{"compound": "Cl⁻ formation from gaseous CHCl by electron-induced ion-pair dissociation, leaving CH⁺", "method": "PBE0-D3(BJ)//ωB97X-D3(BJ)", "remark": "not checked against measurements; a ground state's spin is unsure", "thermodynamic threshold energy at 0 K [eV]": 11.59}
{"compound": "electron-induced heterolysis IrH(PF3)2 → IrH(PF3)⁺ + PF3⁻ in the gas phase", "method": "B2GP-PLYP-D3(BJ)//ωB97X-D3(BJ)", "remark": "not checked against measurements", "thermodynamic threshold energy at 0 K [eV]": 10.50}
{"compound": "process e⁻ + GeH3(OH) → GeH3⁻ + OH (DEA, gas phase)", "method": "PBE0-D3(BJ)//ωB97X-D3(BJ)", "remark": "not checked against measurements", "thermodynamic threshold energy at 0 K [eV]": 2.51}
{"compound": "gas-phase dissociative ionization e⁻ + Ru(dmpd) → Ru⁺ + dmpd + 2 e⁻", "system": "dmpd: 2,4-dimethylpentadienyl", "method": "r²SCAN-D4//ωB97X-D3(BJ)", "remark": "not checked against measurements; an atom's spin-orbit lowering may be too small", "thermodynamic threshold energy at 0 K [eV]": 10.50}